LAK predicts that W2MoSi6 in C2/m (remark: doubtful) has a DOS within ~0.2 eV of EF of 0.064 states/eV per atom.

GGA-PBE predicts that Co3NiSn2 in Amm2 has a DOS within ~0.2 eV of EF of 1.187 states/eV per atom, a spin polarisation near the Fermi level of -54.87 % and a maximum local spin moment of 0.989 Bohr magnetons.